Computed values

compound; case; functional; remark; bond distance of the new C–Zn bond in the final state [angstrom]
fluorinated w-ZnO(101̄0) (11.9 F/nm²); ligand transfer F* + Zn(C2H5)2 → C2H5* + ZnF(C2H5), which hands C2H5 to a top Zn atom (originally bonded to 4 F and 1 O), 1.34 nm² cell; r²SCAN+rVV10; "other bonds change too; the surface is metastable, as it has a lower form"; 2.16